crystal  symmetry  case  functional  remark  result
ordered Na0.5K2.5P  P3m1, #156  -  HSE06  doubtful  harmonic average of the effective mass of holes over crystal directions 1.604 m_e
ZnSiO3  Cmcm  -  PBEsol  -  harmonic average of the effective mass of holes over crystal directions 1.150 m_e; median photon energy hν for optical transitions 11.01 eV
carbon disulfide  P4_2/mnm, #136  -  GLLB-SC  doubtful  harmonic average of the effective mass of holes over crystal directions 1.068 m_e
Mn2HgMgTe4  R3m, #160  -  HSE06  not the ground state  harmonic average of the effective mass of holes over crystal directions 0.252 m_e; maximum site-projected spin moment 4.700 μB
LaTaO4  Cmc21  -  HLE17  doubtful  harmonic average of the effective mass of holes over crystal directions 3.146 m_e
Cd3PbS2Se2  R3m, #160  -  BLYP  -  harmonic average of the effective mass of holes over crystal directions 0.717 m_e
C10O10Tc2  C2/c, #15  -  r2SCAN+rVV10  doubtful  harmonic average of the effective mass of holes over crystal directions 4.684 m_e
Mo2ZnMgO8  P2, #3  -  rSCAN  doubtful  harmonic average of the effective mass of holes over crystal directions 2.396 m_e
AlGa2YN4  I-4, #82  -  r2SCAN-L  -  harmonic average of the effective mass of holes over crystal directions 1.849 m_e
Al2TeO6  P-31m  -  PBEsol  -  harmonic average of the effective mass of holes over crystal directions 0.834 m_e
CsRb2BiO4  I-42m  -  TASK  doubtful  harmonic average of the effective mass of holes over crystal directions 5.885 m_e
MgZnO2  I-42d  -0.75% biaxial strain in the (001) plane  LAK  doubtful  harmonic average of the effective mass of holes over crystal directions 1.068 m_e
AlBiB2O6  C2, #5  +3.38% [100]/[010] shear strain  PBEsol  doubtful  harmonic average of the effective mass of holes over crystal directions 2.041 m_e
C8H16N2O8S2  P-1, #2  at a pressure of 1.5 GPa  r2SCAN+D3(BJ)  doubtful  harmonic average of the effective mass of holes over crystal directions 6.303 m_e
Sn3Hf2S4Se6  P3m1, #156  ε_biax = +1.5% in the (0001) plane  r2SCAN+D3(BJ)  -  harmonic average of the effective mass of holes over crystal directions 0.312 m_e; energy difference ΔE with respect to the unstrained lattice 4.942 meV atom⁻¹; avg. in-plane stress (+ = tension) 2.149 GPa
CaMgPb2P4  I-4  -  PBEsol  -  harmonic average of the effective mass of holes over crystal directions 0.255 m_e
C6H10F6N2Si  P2/c, #13  at a pressure of 2 GPa  r2SCAN+D3(BJ)  doubtful  harmonic average of the effective mass of holes over crystal directions 4.434 m_e
ordered Hf0.5Ti0.5S2  C2/m, #12  -  rev-vdW-DF2  doubtful: the gap is so narrow that the bands may be inverted  harmonic average of the effective mass of holes over crystal directions 0.321 m_e
barium chromate  I4_1/a, #88  -  mTASK  -  harmonic average of the effective mass of holes over crystal directions 2.623 m_e
strontium stannate  Imma, #74  +3.6% axial strain in the [010] direction  GLLB-SC  doubtful  harmonic average of the effective mass of holes over crystal directions 2.047 m_e
C34H54Te2  P-1  -  r2SCAN+D3(BJ)  doubtful: the cell isn't fully relaxed  harmonic average of the effective mass of holes over crystal directions 1.835 m_e
ULi4Rb2O6  P-3m1, #164  -  r2SCAN+D3(BJ)-ATM  -  harmonic average of the effective mass of holes over crystal directions 1.837 m_e
C2H6Hg  P2_1/c, #14  -  r2SCAN+rVV10  doubtful  harmonic average of the effective mass of holes over crystal directions 1.960 m_e
HfBaSe3  Amm2, #38  -  PBEsol  doubtful: the gap is so narrow that the bands may be inverted  harmonic average of the effective mass of holes over crystal directions 0.441 m_e
C6H8N2  P21/c  -  TASK  -  harmonic average of the effective mass of holes over crystal directions 1.877 m_e
Bi4SeSTe4  Pm  -  OFR2  -  harmonic average of the effective mass of holes over crystal directions 0.327 m_e
Zn2Hg2MgTe5  Imm2, #44  -  r²SCAN  -  harmonic average of the effective mass of holes over crystal directions 0.198 m_e
Bi2SrO4  C2/m, #12  ε_biax = -3% in the (100) plane  BLYP+D3  -  harmonic average of the effective mass of holes over crystal directions 1.681 m_e
CaLiCl3  Cmc2_1, #36  -  rev-vdW-DF2  doubtful  harmonic average of the effective mass of holes over crystal directions 2.458 m_e
Al6Si5  R-3c, #167  -1% axial strain in the [0001] direction  PBEsol  -  harmonic average of the effective mass of holes over crystal directions 0.349 m_e; energy difference ΔE with respect to the unstrained lattice 0.893 meV atom⁻¹; uniaxial stress σ (positive in tension) -1.463 GPa
NaLiZnS2  P3m1  -  PBEsol  -  harmonic average of the effective mass of holes over crystal directions 0.691 m_e
PbMgS2  P3m1  at 2 GPa  GLLB-SC  -  harmonic average of the effective mass of holes over crystal directions 0.676 m_e